| Formula | Symmetry | System | Method | Remark | Result |
|---|---|---|---|---|---|
| TiTe2 | P63mc | 2D slab, 1 layer | HSE06+D3(BJ) | doubtful: it includes the strain energy of another functional's geometry | formation energy -0.6 eV per atom |
| scheelite-type KReO4 | - | Vac_Re^{0}, 24-atom cell | HSE | doubtful | computed widest gap near the Fermi level 1.956 eV |
| LiBaP | P-6m2 | - | r²SCAN | - | lattice constant a 4.417 Å; lattice constant c 4.515 Å |
| Nb3W2 | C2/m | - | HSE | - | density of states within about 0.4 eV of the Fermi level 0.724 states/eV per atom |
| La2Ni3Pd2Au2 | Fmm2 | - | MACE-MPA-0 (machine-learned potential) | - | highest zone-centre vibration of the computed cell 181.7 cm⁻¹ |
| Sr3Au2Sn | P4/mmm | (101) facet, 10.8 Å film | HSE | doubtful: it includes the strain energy of another functional's geometry | surface energy 0.7 J/m² |
| La2PtPd | R-3m | (11-20) surface, 6.3 Å film | HISS | - | density of states within about 0.2 eV of the Fermi level 0.499 states/eV per atom |
| Nb4AuSiC2 | P-6m2 | P_C, 1 in 8 | HSE | - | substitution energy 1.0 eV |
| BaMgAuAg | R3m | (11-20) facet, 7.1 Å film | HSE | - | computed band gap 0.0 eV |
| AuAg2In | P4/mmm | Vac_Au^{0}, 32-atom cell | r2SCAN+D3(BJ) | - | density of states within about 0.4 eV of the Fermi level 0.308 states/eV per atom |
| Sc4SiSe3 | I4/mmm | (100) facet, 13.5 Å film | SevenNet-0 (machine-learned potential) | - | surface energy 0.6 J/m² |
| Mg2LaInSi | I4mm | (100) facet, 8.8 Å film | GGA-PBEsol | - | density of states within about 0.2 eV of the Fermi level 0.747 states/eV per atom |